First-principles data

Task: estimate the DFT-HSE06 result for InAlO3 [R3c].
Answer: electron effective mass m* 0.31 m_e

Task: estimate the DFT-HSE06 result for TlSeS [P2_1/c].
Answer: electron effective mass m* 0.79 m_e

Task: estimate the r2SCAN+D3(BJ)-ATM result for C8H26Al2N4 [P-1].
Answer: electron effective mass m* 1.13 m_e

Task: estimate the r2SCAN-L result for SrAsH [R3m].
Answer: electron effective mass m* 0.39 m_e

Task: estimate the DFT-HSE06 result for Na2SnBrI3 [I4mm].
Answer: electron effective mass m* 0.17 m_e

Task: estimate the AM05 result for LiSc2BiO6 [R3] (remark: doubtful).
Answer: electron effective mass m* 1.41 m_e

Q: What does DFT-HSE06 give for Mg2LaTaO6 [R3] (remark: doubtful)?
A: The electron effective mass m* is 2.02 m_e.

Task: estimate the HISS result for CH4N2Se [Pmc21] (+5.4% shear strain between [100] and [001]).
Answer: electron effective mass m* 1.66 m_e

Task: estimate the r2SCAN+D3(BJ) result for Ga4Se3S [P63mc] (remark: doubtful).
Answer: electron effective mass m* 0.18 m_e

Task: estimate the r2SCAN+D4 result for C3Cl3N3 [C2/c] (at 4 GPa).
Answer: electron effective mass m* 2.23 m_e

Task: estimate the DFT-HSE06 result for α-PbO2-type stannic oxide ((100) biaxial strain, ε = -1.5%).
Answer: electron effective mass m* 0.22 m_e
In experiments on unstrained SnO2 (P42/mnm), the electron mass is 0.3 m_e (density-of-states).

Q: What does mBJ give for Cs2SrSnGeS4 [Cm]?
A: The electron effective mass m* is 0.61 m_e.

Task: estimate the WC result for ordered K0.4Li0.6Br [C2/m].
Answer: electron effective mass m* 0.36 m_e

Task: estimate the MVS result for Tl2InBr4Cl [I4mm].
Answer: electron effective mass m* 0.66 m_e

Q: What does r2SCAN+D3(BJ) give for Ag2TeCl6 [R3] (R3 chemical order, 33% hetero-pairs) (remark: doubtful)?
A: The electron effective mass m* is 2.67 m_e.

Task: estimate the DFT-r2SCAN result for sodium nickel fluoride [Pm-3m].
Answer: electron effective mass m* 2.27 m_e

Q: What does r2SCAN+rVV10 give for Si4H8N2S2 [C2/c] ((100) biaxial strain, ε = -3%)?
A: The electron effective mass m* is 1.73 m_e.

Q: What does r2SCAN+rVV10 give for Ge3NO4F3 [R3]?
A: The electron effective mass m* is 1.62 m_e.

Q: What does DFT-r2SCAN give for CaIn2Se4 [P-42m]?
A: The electron effective mass m* is 0.21 m_e.

Q: What does DFT-PBEsol give for Al4ZrGeS10 [Amm2] (+1% equibiaxial strain in (100), other strain components zero) (remark: doubtful)?
A: The electron effective mass m* is 0.39 m_e.

Task: estimate the DFT-PBEsol result for In2Al3P5 [R3m] (+1% biaxial strain in the (0001) plane).
Answer: electron effective mass m* 0.36 m_e

Task: estimate the rSCAN result for sodium hydrogen sulfide [Cmme].
Answer: electron effective mass m* 0.53 m_e

Task: estimate the HSE06+D3 result for C6H11NO2 [Pna2_1] (pressurized to 8 GPa).
Answer: electron effective mass m* 1.73 m_e

Task: estimate the DFT-r2SCAN result for Ti4PdPtNi2Si4 [Pm].
Answer: electron effective mass m* 1.35 m_e

Q: What does DFT-HSE06 give for KYHfTiO6 [F-43m]?
A: The electron effective mass m* is 0.51 m_e.

Task: estimate the DFT-r2SCAN result for AgHgSI [Pmma].
Answer: electron effective mass m* 0.27 m_e

Task: estimate the DFT-r2SCAN result for PbHgSe2 [P3m1].
Answer: electron effective mass m* 0.15 m_e

Q: What does DFT-PBEsol give for NaLi2LaBi2 [P-3m1] (remark: doubtful: the gap is so narrow that the bands may be inverted)?
A: The electron effective mass m* is 0.36 m_e.

Q: What does HISS give for C6H6N4O2 [P-1] ((001) biaxial strain, ε = +1.5%) (remark: doubtful)?
A: The electron effective mass m* is 3.13 m_e.

Q: What does DFT-r2SCAN give for K3Ba6SbP2O3 [C2/m]?
A: The electron effective mass m* is 0.26 m_e.

Task: estimate the DFT-r2SCAN result for AlSiGe2C3N [Pm].
Answer: electron effective mass m* 0.36 m_e

Q: What does DFT-r2SCAN give for ordered AlAs0.2Sb0.8 [I-4] (remark: doubtful)?
A: The electron effective mass m* is 0.35 m_e.